Computed values

r²SCAN+rVV10 predicts that Bi2Zn2Sr (space group P-3m1) has an imaginary dielectric function ε2 (interband only) at 3 eV of 23 and an imaginary dielectric function ε2 (interband only) at 5 eV of 8.3. r2SCAN meta-GGA gives NiAsP (space group Pmn21) an imaginary dielectric function ε2 (interband only) at 3 eV of 26 and an imaginary dielectric function ε2 (interband only) at 5 eV of 8.8. r2SCAN meta-GGA predicts that Ir3Zr (space group P6_3/mmc) has an imaginary dielectric function ε2 (interband only) at 0.5 eV of 70, an imaginary dielectric function ε2 (interband only) at 0.75 eV of 46, an imaginary dielectric function ε2 (interband only) at 1 eV of 33, an imaginary dielectric function ε2 (interband only) at 1.25 eV of 28, an imaginary dielectric function ε2 (interband only) at 1.5 eV of 27 and an imaginary dielectric function ε2 (interband only) at 2 eV of 28. r2SCAN meta-GGA predicts that AlZn2AuSr (space group I4mm) has an imaginary dielectric function ε2 (interband only) at 3 eV of 5.7 and an imaginary dielectric function ε2 (interband only) at 5 eV of 4.2. r²SCAN+rVV10 gives CsUSeS (space group R3m) an imaginary dielectric function ε2 (interband only) at 3 eV of 0.43 and an imaginary dielectric function ε2 (interband only) at 5 eV of 4.8. r2SCAN meta-GGA predicts that Cu2TeSe (space group R3m) has an imaginary dielectric function ε2 (interband only) at 3 eV of 1.7 and an imaginary dielectric function ε2 (interband only) at 5 eV of 6.4. r2SCAN meta-GGA gives Y6MgZn5 (space group Immm) an imaginary dielectric function ε2 (interband only) at 0.5 eV of 21, an imaginary dielectric function ε2 (interband only) at 0.75 eV of 14, an imaginary dielectric function ε2 (interband only) at 1 eV of 15, an imaginary dielectric function ε2 (interband only) at 1.25 eV of 18, an imaginary dielectric function ε2 (interband only) at 1.5 eV of 20 and an imaginary dielectric function ε2 (interband only) at 2 eV of 18. r2SCAN meta-GGA gives Hf4AuZn (space group P4/mmm) an imaginary dielectric function ε2 (interband only) at 0.5 eV of 47, an imaginary dielectric function ε2 (interband only) at 0.75 eV of 32, an imaginary dielectric function ε2 (interband only) at 1 eV of 31, an imaginary dielectric function ε2 (interband only) at 1.25 eV of 23, an imaginary dielectric function ε2 (interband only) at 1.5 eV of 21 and an imaginary dielectric function ε2 (interband only) at 2 eV of 23. r2SCAN meta-GGA gives TiNbCr4 (space group F-43m) an imaginary dielectric function ε2 (interband only) at 0.5 eV of 18, an imaginary dielectric function ε2 (interband only) at 0.75 eV of 25, an imaginary dielectric function ε2 (interband only) at 1 eV of 32, an imaginary dielectric function ε2 (interband only) at 1.25 eV of 39, an imaginary dielectric function ε2 (interband only) at 1.5 eV of 42 and an imaginary dielectric function ε2 (interband only) at 2 eV of 51. r2SCAN meta-GGA predicts that Au2Ag3Cu2 (space group Cmmm) has an imaginary dielectric function ε2 (interband only) at 3 eV of 5.6 and an imaginary dielectric function ε2 (interband only) at 5 eV of 4.3. r2SCAN meta-GGA gives SnCuNb (space group Pnma) an imaginary dielectric function ε2 (interband only) at 0.5 eV of 70, an imaginary dielectric function ε2 (interband only) at 0.75 eV of 45, an imaginary dielectric function ε2 (interband only) at 1 eV of 31, an imaginary dielectric function ε2 (interband only) at 1.25 eV of 26, an imaginary dielectric function ε2 (interband only) at 1.5 eV of 25 and an imaginary dielectric function ε2 (interband only) at 2 eV of 21. r2SCAN meta-GGA gives Ga3AuBa2 (space group Fmmm) an imaginary dielectric function ε2 (interband only) at 3 eV of 8.3 and an imaginary dielectric function ε2 (interband only) at 5 eV of 6.3. r2SCAN meta-GGA predicts that Sn4In6Sr (space group P-6m2) has an imaginary dielectric function ε2 (interband only) at 3 eV of 12 and an imaginary dielectric function ε2 (interband only) at 5 eV of 2.4. r2SCAN meta-GGA predicts that Y6P5Te (space group C2/m) has an imaginary dielectric function ε2 (interband only) at 0.5 eV of 1.0, an imaginary dielectric function ε2 (interband only) at 0.75 eV of 0.27, an imaginary dielectric function ε2 (interband only) at 1 eV of 0.11, an imaginary dielectric function ε2 (interband only) at 1.25 eV of 0.06, an imaginary dielectric function ε2 (interband only) at 1.5 eV of 0.36 and an imaginary dielectric function ε2 (interband only) at 2 eV of 7.0. r2SCAN meta-GGA predicts that ZnAu6Pd5 (space group Immm) has an imaginary dielectric function ε2 (interband only) at 0.5 eV of 49, an imaginary dielectric function ε2 (interband only) at 0.75 eV of 22, an imaginary dielectric function ε2 (interband only) at 1 eV of 23, an imaginary dielectric function ε2 (interband only) at 1.25 eV of 22, an imaginary dielectric function ε2 (interband only) at 1.5 eV of 20 and an imaginary dielectric function ε2 (interband only) at 2 eV of 16. r2SCAN meta-GGA predicts that BaCo2Al9 (space group P6/mmm) has an imaginary dielectric function ε2 (interband only) at 0.5 eV of 8.6, an imaginary dielectric function ε2 (interband only) at 0.75 eV of 7.6, an imaginary dielectric function ε2 (interband only) at 1 eV of 14, an imaginary dielectric function ε2 (interband only) at 1.25 eV of 22, an imaginary dielectric function ε2 (interband only) at 1.5 eV of 30 and an imaginary dielectric function ε2 (interband only) at 2 eV of 31.